## AlMe3 adsorbed on GaN(0001), with three Cl for every four top Ga atoms, coverage 0.95 per nm², intact
ωB97M-V//r2SCAN+rVV10 results
remark: not checked against measurements; the slab has an unscreened polarization field; at best metastable, as a reacted form is lower in r2SCAN+rVV10; a bond of the surface opens
E(adsorbate/surface) − E(surface) − ½E(Al2Me6): -0.57 eV